1. the reaction SiHSiH* → 2 SiH* on Mo(321): RPBE//rev-vdW-DF2 (remark: not checked against measurements) reaction energy (each species adsorbed separately) -0.16 eV
2. clean ruthenium (0001) surface, reaction [C3H7O]* + HfCp(NMe2)3 → NMe2* + [C3H7O]Hf(C5H5)(NMe2)2 (HfCp(NMe2)3 = (cyclopentadienyl)tris(dimethylamido)hafnium) at a full inhibitor layer of isopropanol (bound by iPrOH → C3H7O* + ½ H2; 3.8 per nm²), 1.57 nm² cell: r2SCAN+rVV10 (remark: not checked against measurements; the separated products may be too high) reaction energy (from the separated reactants to the separated products) -0.10 eV
3. reaction BC* → B* + C* on Al/Co-terminated CoAl(110): RPBE//rev-vdW-DF2 (remark: not checked against measurements) reaction energy (each species adsorbed separately) -0.52 eV
4. the reaction IrH* + H* → Ir* + H2* on Si-terminated IrSi(011) (axes b < a < c): optB88-vdW//rev-vdW-DF2 (remark: this method puts whole depositions too far uphill) reaction energy (each species adsorbed separately) 0.73 eV
5. clean cobalt (0001) surface, reaction Ru(dmbd)(CO)3 → Ru(CO)3* + dmbd* (Ru(dmbd)(CO)3 = tricarbonyl(2,3-dimethylbutadiene)ruthenium), 0.84 nm² cell: RPBE//r2SCAN+rVV10 (remark: not checked against measurements) reaction energy (from the separated reactants to the adsorbed products) 0.20 eV
6. hydroxylated α-cristobalite SiO<sub>2</sub>(101) surface with a single-silanol density of 4.9 OH/nm², etch step (*NH)(*O)2SiF + H(g) → (*O)2SiHF + *NH• (H• breaking the Si-N back bond, from the Si side; NH in place of one of the site's O neighbours), 1.63 nm² cell: ωB97M-V//r2SCAN+rVV10 with a CCSD(T) cluster correction (remark: not checked against measurements; the product is barely a minimum) reaction energy (from the separated reactants to the product) 1.71 eV
7. COH* dissociation into OH* and C* on the Si-terminated TaSi<sub>2</sub>(10-12) surface: RPBE//rev-vdW-DF2 (remark: not checked against measurements; the surface itself rearranges) reaction energy (each species adsorbed separately) -0.81 eV
8. Si<sub>0.5</sub>Ge<sub>0.5</sub>(100)-(2×1) slab with one H adsorbed on each atom of the surface dimers, reaction PH3 → PH2* + H* (opening one of the surface's Si-Ge bonds), 1.22 nm² cell: ωB97M-V//r2SCAN+rVV10 (remark: not checked against measurements; one random arrangement of the alloy) reaction energy (from the separated reactants to the adsorbed products) -0.30 eV